DFT results

LDA on r2SCAN+rVV10 geometries run on a free-standing (100) film of 6 cation layers cut from brookite (Pbca) TiO2, indexed on a 9.2 × 5.4 × 5.1 Å cell, at +2% biaxial strain, bare (remark: not checked against measurements; these methods wrongly put other TiO2 phases below rutile) finished: energy relative to the bulk rutile (P42/mnm) phase without strain = 323.3 meV per cation, energy of the equally strained crystal that it was cut from relative to the bulk rutile (P42/mnm) phase without strain = 9.7 meV per cation